Computed values

formula; symmetry; theory; result
Sr3Pd4In2; C2/m; r2SCAN; "elastic stiffness constant C44 27.6 GPa; elastic stiffness constant C55 19.2 GPa; elastic stiffness constant C66 19.0 GPa; elastic stiffness constant C15 -1.6 GPa; elastic stiffness constant C25 5.8 GPa; elastic stiffness constant C35 6.5 GPa"
rhombohedral NaMgCl3; No. 148; r2SCAN; "Na-site Vzz -0.009 ×10²¹ V/m²; ηQ(Na) 0.00; Na NQCC (absolute value) 0.023 MHz; position of the highest-frequency peak in the sodium NQR spectrum 0.012 MHz; Mg-site Vzz 0.075 ×10²¹ V/m²; ηQ(Mg) 0.00"
monoclinic LiNb7O12; No. 14; r2SCAN; "n-type DOS effective mass 10 m0; NC (300 K) 7.9e+20 cm^-3; energy difference from the first conduction band to the next with the same spin 0.00 eV; valence-band hole effective mass 3.4 m0; hole DOS effective mass 4.5 m0; effective density of states for holes at T = 300 K 2.4e+20 cm^-3"
cubic MnSb3; No. 204; r2SCAN+rVV10; "Fermi-level DOS projected onto Mn 3d orbitals (per eV per Mn atom) 0.52; Fermi-level DOS projected onto Sb 5s orbitals (per eV per Sb atom) 0.043; Fermi-level DOS projected onto Sb 5p orbitals (per eV per Sb atom) 0.30"
trigonal Fe2Ni; No. 164; r2SCAN; "imaginary dielectric function ε2 (interband only) at 0.5 eV 33; imaginary dielectric function ε2 (interband only) at 0.75 eV 23; imaginary dielectric function ε2 (interband only) at 1 eV 17; imaginary dielectric function ε2 (interband only) at 1.25 eV 19; imaginary dielectric function ε2 (interband only) at 1.5 eV 26; imaginary dielectric function ε2 (interband only) at 2 eV 20"
monoclinic CsTe4; No. 14; r2SCAN+rVV10; "elastic stiffness constant C44 14.3 GPa; elastic stiffness constant C55 7.4 GPa; elastic stiffness constant C66 5.7 GPa; elastic stiffness constant C15 2.7 GPa; elastic stiffness constant C25 -0.7 GPa; elastic stiffness constant C35 -1.9 GPa"
orthorhombic ordered Cs0.75Li0.25Sn; No. 63; r2SCAN; "calculated direct band gap 0.97 eV; calculated energy gap including spin-orbit interaction 0.89 eV"
rhombohedral Ca3Pd7Ga2; No. 166; r2SCAN; "Pd–Ga nearest-neighbor distance 2.51 Å; nearest-neighbour Pd–Pd distance 2.73 Å; Ca–Pd nearest-neighbor distance 3.18 Å; Ca–Ga nearest-neighbor distance 3.21 Å"
monoclinic YSc3Se2; No. 12; r2SCAN; "Sc–Se nearest-neighbor distance 2.70 Å; Y–Se nearest-neighbor distance 2.86 Å"
rhombohedral Mg3Pd4Ag; No. 166; r2SCAN; atomic volume 15.7 Å³ per atom
tetragonal La5ScMg4; No. 123; r2SCAN; bulk modulus B 34 GPa
monoclinic V2WMo2; No. 12; r2SCAN; "shear modulus of elasticity 95.1 GPa; modulus of elasticity in tension 253 GPa; Poisson's ratio ν 0.33; crystallographic density Dx 10.8 g/cm3; modulus of hydrostatic compression 251 GPa; universal anisotropy factor AU 0.51"
triclinic ordered Sr2MgW0.8Mo0.2O6; No. 2; r2SCAN; calculated Eg 2.80 eV
rhombohedral ordered In0.2Ga0.8Sb; No. 160; HSE06; "calculated direct band gap 0.45 eV; calculated energy gap including spin-orbit interaction 0.19 eV; calculated Eg^dir (with SOC) 0.19 eV"
K3La2TbSe6; C2/m; r2SCAN+rVV10; electron band mass 0.62 m0
triclinic C16H10Br2O3; No. 2; r2SCAN+rVV10; "formation energy relative to the convex hull 283 meV per atom; cohesive energy 5.22 eV/atom; crystallographic density Dx 1.87 g/cm3"
hexagonal V4ZnGaN2; No. 187; r2SCAN; "Zn-site Vzz -7.78 ×10²¹ V/m²; ηQ(Zn) 0.06; Zn NQCC (absolute value) 22.9 MHz; position of the highest-frequency peak in the zinc NQR spectrum 6.88 MHz; Ga-site Vzz -13.4 ×10²¹ V/m²; ηQ(Ga) 0.07"
cubic HoPt4In; No. 216; r2SCAN; "mean Ho Bader volume 14.9 Å3; mean Pt Bader volume 18.9 Å3; mean In Bader volume 17.7 Å3"
orthorhombic La2YCuTe5; No. 36; r2SCAN+rVV10; "K/μ 1.89; longitudinal elastic wave velocity (vl) 3.79 km s⁻¹; speed of sound (transverse waves) 2.11 km s⁻¹; mean sound velocity vm 2.35 km s⁻¹; Debye temp. 225 K; amorphous limit of the lattice thermal conductivity 0.46 W/(m K)"
monoclinic Zn2MnPd2O8; No. 12; r2SCAN; electron band mass 1.30 m0
triclinic Li4PoO5; No. 2; r2SCAN + spin-orbit coupling; r2SCAN+SOC band gap 1.98 eV
rhombohedral HgMn3I8; No. 166; r2SCAN+U+rVV10; "mean Hg Bader volume 22.3 Å3; mean Mn Bader volume 13.7 Å3; mean I Bader volume 44.0 Å3"
rhombohedral GaSn2Bi; No. 160; r2SCAN+rVV10; "volume-normalized absorption cross section of a small nanosphere in water (400–700 nm) 7.4 μm²/μm³; volume-normalized absorption cross section of a small nanosphere in water (700–1350 nm) 2.4 μm²/μm³"
rhombohedral Ag8BiSe6; No. 148; r2SCAN; "Bi-site Vzz 10.7 ×10²¹ V/m²; ηQ(Bi) 0.00; Bi NQCC (absolute value) 109 MHz; position of the highest-frequency peak in the bismuth NQR spectrum 18.2 MHz; Se-site Vzz -8.85 ×10²¹ V/m²; ηQ(Se) 0.42"
tetragonal Sr2Ir4InSn3; No. 115; r2SCAN; "lightness in the CIE L*a*b* color space 79; CIELAB a* -2; color parameter b* 5; C* (CIELAB color) 6"
Ce2Cu2O2TeSe; P4mm; r2SCAN; "n-type DOS effective mass 1.2 m0; NC (300 K) 3.4e+19 cm^-3; energy difference from the first conduction band to the next with the same spin 0.15 eV; spin splitting between the conduction band edges 0.48 eV; valence-band hole effective mass 13 m0; hole DOS effective mass 5.5 m0"
Hf2TiSe6; C2/m; r2SCAN+rVV10; "hole DOS effective mass 0.75 m0; effective density of states for holes at T = 300 K 1.6e+19 cm^-3; energy separation ΔE to the next valence band 0.00 eV"
trigonal GdY2N3; No. 164; r2SCAN + spin-orbit coupling; spin magnetization 0.91 T
VCrFeAl; F-43m; r2SCAN; bulk modulus B 162 GPa
C3H8ClNO4; P21/c; HSE06; "calculated direct band gap 8.24 eV; calculated energy gap including spin-orbit interaction 8.17 eV"
monoclinic PtN2S2; No. 12; r2SCAN+rVV10; cohesive energy per atom with spin-orbit coupling (SOC) 4.52 eV/atom
monoclinic Ca2FePtO6; No. 12; r2SCAN+U; "Fe–O nearest-neighbor distance 1.98 Å; Pt–O nearest-neighbor distance 1.98 Å; Ca–O nearest-neighbor distance 2.30 Å"